{"formula": "rhombohedral Sb4Te3", "sg": "R-3m", "xc": "r2SCAN+rVV10", "average phonon frequency ⟨ω⟩ [1/cm]": 92, "TD derived from the average phonon frequency [K]": 177, "largest gap in the phonon spectrum [1/cm]": 0, "zero-point energy [meV per atom]": 17.2, "constant-volume specific heat capacity at 298 K [J/g·K]": 0.197}